Compound; Space group; System; Theory; Remark; Result
SnVGe2; P-4m2; on the lattice of SnSiGe2; DFT-LDA; -; "density of states within about 0.2 eV of the Fermi level 0.789 states/eV per atom; mean Fermi velocity 2.419 10⁵ m/s; spin polarisation near the Fermi level 57.68 %; largest spin moment on one atom 0.701 μB"
SnSSe; P6₃mc; -; r2SCAN+D3(BJ); -; calculated smallest direct gap 1.207 eV
BaAl₂ZrO₆; R32; -; DFT (PBE); -; calculated band gap 3.05 eV
InGaS₂; -; 2D sheet, -0.5% equibiaxial in-plane strain; optB86b-vdW; doubtful; hole mass (harmonic mean over directions) 4.417 m_e
Sn₂ZrTiO₆; R3m; -; r2SCAN meta-GGA; -; energy of formation -2.58 eV/atom
Ba₂TiTaO₆; P4/mmm; -; DFT-LDA; -; "density of states within about 0.2 eV of the Fermi level 0.231 states/eV per atom; largest spin moment on one atom 0.000 μB"
MgCdSn₂O₄; Pm; -; PBE+D3(BJ); -; mean electron mass 0.43 m_e
AuCuSn₂; Pnnm; -; DFT-LDA; -; density of states within about 0.2 eV of the Fermi level 0.314 states/eV per atom